r2SCAN+rVV10 run on 4H-SiC(0001):H (1 H per top Si), etch step (*C)3Si• + C2F6(g) → (*C)3SiF + CF3(CF2)(g) (the dangling bond taking F from C2F6), 0.98 nm² surface cell (remark: on the hexagonally stacked one of this polytype's two terraces) finished: Si-F distance at the transition state (a bond that the reaction forms) = 2.17 Å, fluorine–carbon separation in the transition state for the bond that breaks = 1.63 Å, lower bound for the imaginary wavenumber at the transition state = 680 cm-1
r2SCAN+rVV10 run on H-terminated Ge(111) (one H per surface Ge atom), etch step (*Ge)Si(OH)3 + HF(g) → *GeH + SiF(OH)3(g) (HF breaking the last Si-Ge back bond), 1.25 nm² surface cell finished: Si-F distance at the transition state (a bond that the reaction forms) = 2.09 Å, Ge-H distance at the transition state (a bond that the reaction forms) = 1.79 Å, fluorine–hydrogen separation in the transition state for the bond that breaks = 1.27 Å, silicon–germanium separation in the transition state for the bond that breaks = 2.72 Å, lower bound for the imaginary wavenumber at the transition state = 852 cm-1
r2SCAN+rVV10 run on α-cristobalite SiO2(101) surface with 4.9 single silanols/nm², etch step (*O)3SiF + HF(g) → (*O)2SiF2 + *OH (HF breaking the Si-O back bond; biaxially strained by -4%), 1.50 nm² surface cell finished: Si-F distance at the transition state (a bond that the reaction forms) = 1.86 Å, O-H distance at the transition state (a bond that the reaction forms) = 1.11 Å, fluorine–hydrogen separation in the transition state for the bond that breaks = 1.28 Å, silicon–oxygen separation in the transition state for the bond that breaks = 1.75 Å, lower bound for the imaginary wavenumber at the transition state = 592 cm-1
r2SCAN+rVV10 run on Si(100)-(2×1):F with one F on each dimer atom, etch step (*Si)2(*SiF)SiF + F(g) → (*Si)2SiF2 + *SiF (F• breaking the Si-Si dimer bond; doped with As; As in place of a subsurface Si, two bonds from the site), 1.18 nm² surface cell (remark: the saddle is that of a neighbour's later inversion, not of the attack) finished: silicon-fluorine distance in the transition-state geometry, for the bond that forms = 1.59 Å, r‡(Si-Si), bond cleaved in the reaction = 3.78 Å, lower bound on the imaginary-mode wavenumber of the transition state = 211 cm-1